First-principles data

reaction 5 Al(C2H5)3(g) + 2 Ni(CH2CHCH2)2(g) → Ni2Al3(s) + 2 Al(CH2CHCH2)(C2H5)2(g) + 11 C2H4(g) + 3 C2H2(g) + 15/2 H2(g) by optB88-vdW//rev-vdW-DF2 (remark: this method missed its lab check, putting depositions too far uphill) => ΔEel for the reaction 11.87 eV, Gibbs reaction energy at 200 °C, all gases at 1 bar each -0.44 eV, Gibbs reaction energy at 300 °C, all gases at 1 bar each -2.57 eV, Gibbs reaction energy at 400 °C, all gases at 1 bar each -4.70 eV
(Gd,Sc):ZrO2, tetragonal P42/nmc, 6.25% Gd plus 6.25% Sc cation-site substitution with compensating vacancies on 3.12% of O sites, σ = 0, single SQS configuration, Zr28Gd2Sc2O62 by PBEsol (remark: not checked against measurements) => smallest pseudocubic lattice constant 5.097 Å, intermediate axis length of the pseudocubic unit cell 5.113 Å, longest pseudocubic lattice parameter 5.124 Å
vitreous SiO2, one NH3 molecule, one amorphous cell, at its Si12O12 ring bottleneck, nearest atom 2.2 Å from the center in the gas-free matrix, minimum penetrant–matrix distance H–O 2.10 Å by r2SCAN+rVV10 (remark: not checked against measurements; a learned potential made the glass; a lower path may be missing) => permeation barrier (highest point on the lowest-barrier path through the glass, relative to the free gas) 0.43 eV, diffusion activation energy ED (maximum along the most favourable pathway through the glass, measured from the most stable site) 1.18 eV, zero-point energy correction to the permeation barrier 0.11 eV
unpassivated clean AlN(10-10) surface, reaction Ga (adatom) + Al (top layer) → Ga (top layer) + Al (adatom) (incorporation of an adatom), surface cell area 1.23 nm² by r2SCAN+rVV10 (remark: not checked against measurements) => incorporation energy (negative if favorable) 1.51 eV
Al7BN8 (space group Cm, monoclinic), Sn_Al center, ordered compound, not a random alloy, Wyckoff site 4b, 4 × N at d_avg = 1.90 Å by DD-RSH-CAM (remark: a charge may not be stable; this method missed its lab check) => (+/0) defect level above the top of the valence band 4.40 eV, (+/0) defect level below the bottom of the conduction band 1.52 eV, (0/-) defect level above the top of the valence band 4.48 eV, (0/-) defect level below the bottom of the conduction band 1.44 eV
free pair of neutral boron and strontium atoms, ΔE = E_pair − ΣE_atom, lowest electronic state identified by scalar-relativistic r2SCAN (remark: not checked against measurements) => E_int at R = 1.5 Å 5.473 eV, E_int at R = 1.6 Å 3.641 eV, E_int at R = 1.8 Å 1.249 eV, E_int at R = 2 Å -0.412 eV, E_int at R = 2.2 Å -1.217 eV
single Mo-for-Ta substitution 4.0 Å under the terminating Al plane of Al3Ta(110) by RPBE on rescaled rev-vdW-DF2 geometries (remark: the same calculation in rev-vdW-DF2 missed its lab check on pure metals) => ΔE_sub (Mo from Mo(s), Ta to Ta(s)) -0.01 eV
surface vacancy in fcc Cu(110), surface reconstruction not considered by PBEsol (remark: not checked against measurements) => formation energy E_f, bulk reference 0.35 eV
vitreous Na2Si2O5, reaction Si-O + H2O → Si-OH + H-O of one molecule with one Si-O bond, one site selected for a low-lying product, d(Si–O) = 1.67 Å, attacked Si with 4 O neighbors, leaving O with 2 Si and 1 Na, ∠ at O = 92° and 150° from this bond by transition-state theory on r2SCAN+rVV10 (remark: not checked against measurements; a learned potential made the glass; other bonds change too; may be several orders of magnitude too high; the search is unsure in glasses with a metal; includes the molecule's move from another atom, where it may react more easily; rough, as the saddle's unstable mode wasn't resolved; no tunnelling or back reaction) => log₁₀ k (k in s⁻¹, from the reactant complex, 25 °C) 0.1
I on P's site in free-standing monolayer phosphorene by rev-vdW-DF2 (remark: such values missed their lab check) => (0/-) defect level above the top of the valence band 1.12 eV, (0/-) defect level below the bottom of the conduction band -0.33 eV, charge-state transition energy E(0/-1) on the absolute vacuum scale -4.04 eV
α-alumina (space group R-3c, rhombohedral), V_O-V_O associate, charge -1, spin 1/2, about Ci symmetry, nucleus: Al with 5 O at 1.88 to 1.98 Å, 2.86 Å from the atom with the most spin, mean of 2 alike by DD-PBE0 on HSE06 geometries => Voronoi spin population of the atom 0.024 electrons
Si-terminated MnP-type RhSi(011) with Zn substituted for one Rh atom 0.5 Å below the surface, b < a < c setting by RPBE on rescaled rev-vdW-DF2 geometries (remark: the same calculation in rev-vdW-DF2 missed its lab check on pure metals) => ΔE_sub (Zn from Zn(s), Rh to Rh(s)) 1.61 eV, segregation energy E_seg with respect to the same type of site at a depth of 3.3 Å (negative if this site is favoured) -0.25 eV
gaseous RhBr(CO), name: bromo(carbonyl)rhodium by ωB97M-V//ωB97X-D3(BJ) => Rh-centred 4d character of the orbital holding the additional electron in the structurally relaxed anion 54 %, Rh-centred 5s character of the orbital holding the additional electron in the structurally relaxed anion 37 %, RMS radius of the excess-electron orbital in the relaxed anion 1.6 Å
amorphous InGaZnO4 of low density (4.75 g/cm³), Zn atom (neighbours O at 1.94, 1.95, 1.95 and 2.01 Å; nearest metal In at 2.95 Å), defect-free, quenched sample 7 by r2SCAN ΔSCF (remark: not checked against measurements; a learned potential made the glass) => Zn 2p BE shift vs. mean Zn BE of the defect-free film -0.49 eV
HfBr4 on C(100)-(2×1):H with one H per dimer carbon, associative (non-dissociative) adsorption at 0.99 nm⁻² by HSE06-D3//r2SCAN+rVV10 (remark: not checked against measurements) => adsorption energy E_ads (negative = exothermic) -0.59 eV
gas-phase dissociative ionization e⁻ + GeH3Et → GeH2Et + H⁺ + 2 e⁻ by CCSD(T)//ωB97X-D3(BJ) (remark: not checked against measurements) => thermochemical onset at 0 K 17.22 eV
Cd11Ba (space group I41/amd, tetragonal), r2SCAN-relaxed structure by HSE06 + Boltzmann transport with a constant mean free path (remark: the same calculation in r2SCAN missed its lab check; the mean Hall coefficient's sign depends on the scattering that is assumed) => 295 K ordinary Hall coeff. (low field, B along a, − for electrons, + for holes) 3.13 ×10⁻¹⁰ m³/C, ordinary part of the weak-field Hall coefficient at 295 K for H//c (RH < 0 if electron-like) -4.50 ×10⁻¹⁰ m³/C, orientationally averaged weak-field ordinary Hall coefficient at 295 K 0.584 ×10⁻¹⁰ m³/C
O at an interstitial site in amorphous In-Ga oxide (In:Ga = 1:5 at. ratio), at a site where it rests at charge 0 as a peroxide ion, with O bonded to Ga at 1.88 Å, In at 2.13 Å, and O bonded to Ga at 1.86 Å by HISS (remark: a learned potential made the glass; not checked against measurements, and a related check on crystals missed; a single hole may be bound too weakly; one site in one model; includes a lasting rearrangement of the glass) => (-/2-) defect level below the bottom of the conduction band 2.06 eV, (-/2-) defect level above the top of the valence band 2.07 eV
L10 AuCu (space group P4/mmm, tetragonal), (111) single crystal, in-plane transport perpendicular to [1-10], fully diffuse surface scattering (p = 0) by RPBE + a Boltzmann size-effect model (remark: not checked against measurements; its bulk resistivity comes from a calculation that missed its lab check; the lattice has imaginary phonons at 295 K in one or more functionals) => ρ(295 K) of a square wire, w = h = 5 nm 18.6 μΩ·cm, ρ(295 K) of a square wire, w = h = 10 nm 11.4 μΩ·cm, ρ(295 K) of a square wire, w = h = 20 nm 7.55 μΩ·cm
thermal ALD of IrSi on Si-terminated IrSi(011) (b < a < c setting) using CpIr(CO)2 followed by SiH3CH3, doses: 10 Pa for 2 s then 100 Pa for 10 s, with 5 s purges by a mean-field microkinetic model on RPBE//rev-vdW-DF2 (worse than guessing on published processes) (remark: this model missed its lab check; growth from the precursor alone may be false; the precursor already loosens a ligand as it lands; the model has no sink for the precursor's carbon, so any that stays limits growth; no growth of IrSi, with solid C favoured; that may be false, as this functional puts deposition too far uphill; not yet steady) => net Ir atom uptake per ALD cycle at 300 °C 0.00 atoms/nm², net Si atom uptake per ALD cycle at 300 °C 0.00 atoms/nm²
an isolated pair of neutral In and W atoms, lowest electronic state found, head-on collision, by centre-of-mass energy by scalar-relativistic CCSD(T) (remark: not checked against measurements) => distance of closest approach at 300 eV 0.979 Å
β-Si3N4(0001) with 6.0 NH2 and 6.0 NH per nm², band of the symmetric N-H stretch of hydrogen-bonded NH2 bonded to Si (one mode per cell) at the reacting site after the step N-H* + HfCp(NMe2)3 → N-Hf(C5H5)(NMe2)2* + HNMe2, 1.5 nm² cell by PBEsol (remark: such values missed their lab check in r2SCAN+rVV10; the product may have lower forms) => harmonic vibrational wavenumber ν̃ 3310 cm-1
reaction Si3H8* + Cl* → SiH3SiH2SiH2* + HCl* on Mo/Si-terminated tetragonal MoSi2(110) by harmonic transition-state theory on RPBE//rev-vdW-DF2 (remark: an adsorbate has partly split) => log10 of the forward reaction rate per site in s⁻¹ at unit coverages and 200 °C 1.6, log10 of the forward reaction rate per site in s⁻¹ at unit coverages and 300 °C 3.6, log10 of the forward reaction rate per site in s⁻¹ at unit coverages and 400 °C 5.0
reaction AlH(acac)* → Al(acac)* + H* on Al/Ir-terminated IrAl(110), acac: acetylacetonate by r2SCAN+rVV10//rev-vdW-DF2 (remark: the same calculation in rev-vdW-DF2 missed its lab check; a bond is so stretched that an adsorbate may be little more than its pieces) => barrier height from the adsorbed reactant to the transition state 0.21 eV